DFT results

formula & space group & case & functional & remark & result \\
\hline
Al(111) (clean surface) & - & ordered monolayer of the alcohol C18H38O (R-OH → RO* + ½ H2, R = octadecyl), surface density 4.84 molecules per nm², 1 in each cell & r2SCAN+rVV10 on rev-vdW-DF2 geometries & not checked against measurements; a thicker slab binds a little more weakly & reaction energy per molecule (from the uncoated surface and the gas, negative if favourable) -2.39 eV \\
bixbyite In$_2$O$_3$ & - & Ru dopant on an In site, indium site having 6 oxygen neighbours, mean distance 2.18 Å, excess of spin-up over spin-down worth 3 μB at charge +2 and 2 μB at charge +1 & DD-r2SCAN + one-dimensional multiphonon theory with HSE06 coupling & other routes probably dominate; depends on where the coupling is taken; such values missed their lab check badly, and real capture can be far faster & direct multiphonon capture cross-section at 300 K (electron capture at charge +2) 1.8e-17 cm² \\
α-Al$_2$O$_3$ & - & vacancy–C complex (V$_{\mathrm{Al}}$–C$_{\mathrm{Al}}$), charge +1, spin 3/2, about C1 symmetry, nucleus: O with 3 Al at 1.87 to 1.94 Å, 9.38 Å from the atom with the most spin, mean of 2 alike & r2SCAN on HSE06 geometries & a state with opposed spins is lower; the ground state is unsure & quadrupole coupling eQVzz/h of ¹⁷O -11.2 MHz; net spin on the atom (in its Voronoi cell) 0.685 electrons \\
threefold-coordinated Si site (two Si neighbors, one O neighbor) with S added to its dangling bond near the HfO$_2$/Si(001) boundary & - & interface 1 (HfO$_2$ on the upper Si(001) face), 0.5 Å into the Si & r2SCAN & one site in one model; the site was built around H, so may be tight; a lower structure may be missing; the passivant also bonds to other atoms; not checked against measurements & binding energy (positive if bound) relative to a free S atom (charge 0 before and after) 4.11 eV; binding energy (positive if bound) relative to a free S atom (charge -1 before and after) 4.91 eV; binding energy (positive if bound) relative to a free S atom (Fermi level at mid-gap of Si) 4.51 eV; binding energy (positive if bound) relative to a free S atom (Fermi level at the CBM of Si) 4.89 eV \\
reaction Co(Me-amd)2* → Co(CH3NC(CH3)NCH2)(Me-amd)* + H* on Co/Si-terminated CoSi(100) precovered with 20.5 Co per nm² & - & 1.56 nm² cell, Me-amd: N,N'-dimethylacetamidinate & optB88-vdW//rev-vdW-DF2 & the same calculation in rev-vdW-DF2 missed its lab check on clean surfaces' barriers; the clean surface was searched harder than the layer; it binds differently on the clean surface & energy of the transition state less that on the clean surface, both relative to the gas -0.55 eV \\
I-covered ZrN(100) at a coverage of 1.2 I atoms/nm², starting from the clean surface & - & removal of one surface atom as ZrI(g), cell area 0.84 nm² & rev-vdW-DF2//r2SCAN+rVV10 & not checked against measurements; an upper bound & removal energy (at the easiest site found, with any ligands taken from the surface) 9.21 eV \\
β-Si3N4(0001) with 6.0 OH and 6.0 NH per nm² & - & Zn atom (in C2H5Zn; bonded to C, and to O of the surface) of the adsorbed product of the step O-H* + ZnEt2 → O-ZnEt* + C2H6, coverage 0.67 per nm² & r2SCAN ΔSCF on r2SCAN+rVV10 geometries & not checked against measurements; the surface is metastable, as it has a lower form; the product may have lower forms & core-level Zn 2p3/2 binding-energy shift (relative to Zn bonded to 2 C in gaseous ZnEt2) 0.13 eV; initial-state part of the Zn 2p3/2 shift (relative to Zn bonded to 2 C in gaseous ZnEt2) 0.98 eV; final-state (screening) part of the Zn 2p3/2 shift (relative to Zn bonded to 2 C in gaseous ZnEt2) -0.85 eV \\
the gas-phase ligand exchange Ni(dmap)2 + SiH(CH3)3 → NiH(dmap) + Si(CH3)3(OCH(CH2N(CH3)2)(CH3)) & - & dmap: 1-dimethylamino-2-propoxide & ωB97M-V//ωB97X-D3(BJ) & not checked against measurements; the saddle lies below the separated products & activation enthalpy at 298 K (from separated reactants, triplet path) 35.9 kJ/mol \\
wurtzite AlN & - & Ta dopant on an Al site, charge +1, spin 1/2, about Cs symmetry, nucleus: Ta with 5 N at 1.96 to 2.78 Å, part of the defect and with the most spin & PBEsol on HSE06 geometries & - & net spin on the atom (in its Voronoi cell) 0.600 electrons \\
amorphous 2:3:1 indium-gallium-zinc oxide & - & In atom (bonded to 5 O; to 6 O without the defect; 2.46 Å from the defect) at an O vacancy (charge +2; the missing O was bonded to 2 In and 2 Ga; nearest metals Ga at 2.4 Å, In at 2.5 Å, Ga at 2.6 Å, In at 2.9 Å and In at 3.6 Å) & r2SCAN & not checked against measurements; a learned potential made the glass; without the cell's charged background, about 0.2 eV higher per unit of positive charge; with the core hole its sign may differ & initial-state In 1s binding-energy shift (relative to its element's mean in the defect-free film) 0.47 eV; initial-state In 1s binding-energy shift (relative to the same atom without the defect) 0.66 eV \\
Ir(111) with 0.25 ML of O in fcc hollows, (2×2) & - & band of the skeletal bend at CH bonded to two C and Ru (mixed with the C-C stretch of CH bonded to two C and Ru; the highest in wavenumber of 3 such; one mode per cell) at the reacting site after the step Ru(EtCp)2 → C14H17Ru* + H* (Ru(EtCp)2 dissociates at a C-H bond of an ethyl's CH3), simulation cell of 1.0 nm² & rev-vdW-DF2 & such values missed their lab check in r2SCAN+rVV10; the product may have lower forms & harmonic wavenumber 885 cm-1 \\
amorphous 2:1:1 indium-gallium-zinc oxide & - & In atom (with a share of the trapped electrons; neighbours O at 2.09, 2.10, 2.21, 2.32 and 2.49 Å; nearest metal In at 2.89 Å; 4.07 Å from the defect) at interstitial H (charge -1; as a hydroxyl; nearest metals Zn at 2.6 Å, In at 2.7 Å, In at 3.0 Å, In at 3.1 Å and In at 3.1 Å) & r2SCAN & not checked against measurements; a learned potential made the glass; metals trap two of the electrons, and in HSE06 such forms are almost never as stable as charge +1; includes a lasting rearrangement of the glass; without the cell's charged background, about 0.2 eV higher per unit of positive charge; with the core hole its sign may differ & initial-state In 1s binding-energy shift (relative to its element's mean in the defect-free film) 0.02 eV; initial-state In 1s binding-energy shift (relative to the same atom without the defect) 0.07 eV \\
reaction MoCp2Cl2(g) + 5/4 NH3(g) → Mo(s) + 7/4 CpH(g) + 5/4 HCN(g) + 2 HCl(g) & - & - & r2SCAN+rVV10//rev-vdW-DF2 & this method missed its lab check, putting depositions too far uphill & electronic reaction energy 4.16 eV; reaction free energy with each gas at 1 bar (200 °C) 1.62 eV; reaction free energy with each gas at 1 bar (300 °C) 1.18 eV; reaction free energy with each gas at 1 bar (400 °C) 0.74 eV \\
a-Ga-Zn-O (cation ratio Ga:Zn = 1:5) & - & O atom (bonded to 4 Zn at 1.88 to 2.08 Å) (the higher in coupling of 2 such), pristine structure from quench run 4 & HSE06 on r2SCAN geometries & such values missed their lab check; a learned potential made the glass & quadrupole coupling C_Q of ¹⁷O 4.08 MHz \\
RuAl & Pm-3m & adsorbed atomic H on the (110) surface, unreconstructed, with the step along [1-11], on the vicinal (5 4 -1) surface with terraces 10.9 Å wide, one H per 10.3 Å of step, with H at the step, bonded to 1 Ru of the terrace and 1 Ru of the step's edge & PBEsol & not checked against measurements; on a coarse k-mesh; may be a saddle & energy above its best site at the step 0.12 eV \\
non-crystalline SiOₓ of composition x = 1.75 (Si$_{40}$O$_{70}$ cell) & - & reaction Si-Si + H2 → Si-H + H-Si of one molecule with one Si-Si bond, at one 2.37 Å Si–Si bond chosen for both a low-energy transition state and a low-energy product, with the attacked Si bonded to 3 O and 1 Si and the leaving Si bonded to 3 O and 1 Si at 107°, 110° and 112° to the bond & r2SCAN on r2SCAN+rVV10 geometries & barely checked against measurements; the glass is a bond-switching model; other bonds change too; probably about 0.2 eV too low, to judge by coupled cluster on molecules & transition-state energy (relative to the free gas and the empty glass) 2.40 eV; activation barrier (from the molecule's lowest state beside the bond) 2.42 eV \\